DFT results

According to r²SCAN with semicore states, an O atom (bonded to 2 Ga and 1 Zn at 1.86 to 2.02 Å) in low-density amorphous InGaZnO4 (5.24 g/cm³) (defect-free, quenched sample 4) (remark: such values missed their lab check; a learned potential made the glass) has a ¹⁷O quadrupole coupling C_Q (eQV_zz/h) of 5.00 MHz.